DFT results

We ran r2SCAN meta-GGA on glassy Mg₀.₅₆Si₀.₃₃Al₀.₀₆Ti₀.₀₅O₁.₄₁ (remark: a learned potential made the glass) and found that its calculated gap with tail states is 3.748 eV.

We ran HSE06 hybrid DFT on glassy SiScAlOxNy (Si:Sc:Al = 63:29:8, O:N = 83:17) (remark: a learned potential made the glass) and found that its calculated gap with tail states is 4.566 eV.

When glassy Mg₀.₄₆Si₀.₂₉Al₀.₁₄Ta₀.₁₁O₁.₅₂₅ is calculated with HSE06 hybrid DFT (remark: a learned potential made the glass), the calculated gap with tail states is 5.382 eV.

We ran r2SCAN meta-GGA on glassy La₀.₄₅Si₀.₃₉Al₀.₁₆O₁.₆₉₅ (remark: a learned potential made the glass) and found that its calculated gap with tail states is 4.494 eV.

When amorphous Si50Al32Mg18 oxide is calculated with HSE06 hybrid DFT (remark: a learned potential made the glass), the calculated gap with tail states is 5.511 eV.

When glassy Si₀.₅₇Al₀.₄₃O₁.₇₈₅ is calculated with HSE06 hybrid DFT (remark: a learned potential made the glass), the calculated gap with tail states is 5.783 eV.

We ran HSE06 hybrid DFT on glassy MgSiTaOxNy (Mg:Si:Ta = 50:40:10, O:N = 65:35) (remark: a learned potential made the glass) and found that its calculated gap with tail states is 4.019 eV.

We ran HSE06 hybrid DFT on glassy Si₀.₅₈La₀.₂₄Al₀.₁₈O₁.₇₉ (remark: a learned potential made the glass) and found that its calculated gap with tail states is 5.777 eV.

When glassy Si₀.₅₈Sr₀.₂₈Al₀.₀₈Ti₀.₀₆O₁.₆₈ is calculated with HSE06 hybrid DFT (remark: a learned potential made the glass), the calculated gap with tail states is 4.853 eV.

We ran r2SCAN meta-GGA on glassy SiLaOxNy (Si:La = 86:14, O:N = 71:29) (remark: a learned potential made the glass) and found that its calculated gap with tail states is 3.383 eV.

When amorphous Al71Si24Y5 oxide is calculated with HSE06 hybrid DFT (remark: a learned potential made the glass), the calculated gap with tail states is 5.435 eV.

We ran HSE06 hybrid DFT on amorphous Si49La42Ti9 oxynitride with 36% N (remark: a learned potential made the glass) and found that its calculated gap with tail states is 3.624 eV.

We ran HSE06 hybrid DFT on amorphous Si50La40Y10 oxynitride with 21% N (remark: a learned potential made the glass) and found that its calculated gap with tail states is 4.756 eV.

We ran HSE06 hybrid DFT on amorphous Si48Y36Ta16 oxynitride with 34% N (remark: a learned potential made the glass) and found that its calculated gap with tail states is 3.747 eV.

When amorphous CaMgSi2O6 is calculated with r2SCAN meta-GGA (remark: a learned potential made the glass), the calculated gap with tail states is 4.63 eV.